Calculated properties

PBEsol ΔSCF on HSE06 geometries run on SiO2 on the polar faces of 4H-SiC, Si atom (bonded to 2 O at 1.59 to 1.92 Å and 2 C at 1.86 to 1.87 Å; 1.9 Å from the defect's centre; 0.6 Å into the 4H-SiC from the interface at the Si face (0001) of 4H-SiC) at a C vacancy (charge +2; 1.3 Å into the 4H-SiC from the interface at the Si face (0001) of 4H-SiC) in a stack (remark: atoms' shifts narrowly missed their lab check; one small model of the interface; atoms move off their sites; the frozen core made Si's shifts 12% too large in test molecules) finished: E_B(Si 2p, with defect) − E_B(Si 2p, same atom without defect) = 1.85 eV, ΔE_B^initial(Si 2p) vs. the same atom without the defect = 1.83 eV, final-state component of the Si 2p CLS vs. the same atom in the defect-free cell = 0.02 eV
PBEsol ΔSCF on HSE06 geometries run on nitrided SiO2 on Si(001), Si atom (bonded to 1 O at 1.67 Å, 1 N at 1.71 Å and 2 Si at 2.34 Å; bonded to the added N; 1.2 Å into the Si from the interface) at a regular Si-Si bond with added NH (charge 0; 0.8 Å into the Si from the interface) in a stack (remark: atoms' shifts narrowly missed their lab check; one small model of the interface; the frozen core made Si's shifts 12% too large in test molecules) finished: E_B(Si 2p, with defect) − E_B(Si 2p, same atom without defect) = 0.28 eV, ΔE_B^initial(Si 2p) vs. the same atom without the defect = -0.05 eV, final-state component of the Si 2p CLS vs. the same atom in the defect-free cell = 0.33 eV
PBEsol ΔSCF on HSE06 geometries run on m-phase HfO2(001) on an amorphous SiO2 layer, Si atom (bonded to 1 H at 1.50 Å and 3 O at 1.61 to 1.63 Å; bonded to the added H; 1.1 Å into the amorphous SiO2 from the interface) at interstitial H (charge -1; 0.5 Å into the amorphous SiO2 from the interface) in a stack (remark: atoms' shifts narrowly missed their lab check; one small model of the interface; the frozen core made Si's shifts 12% too large in test molecules) finished: Si 2p XPS peak shift toward higher binding energy from the average position inside the amorphous SiO2 before the defect is introduced = -1.00 eV, initial-state part of ΔE_B(Si 2p) w.r.t. the mean E_B of interior sites in amorphous SiO2 with the defect absent = -0.38 eV, final-state contribution to the Si 2p core-level shift relative to the mean line inside defect-free amorphous SiO2 = -0.62 eV